First-principles data

gas-phase ion-pair formation e⁻ + PH(NEtMe)2 → P(NEtMe)2⁺ + H⁻ + e⁻ by B2GP-PLYP-D3(BJ)//ωB97X-D3(BJ) (remark: not checked against measurements) -> thermochemical threshold E<sub>th</sub>(0 K) 7.89 eV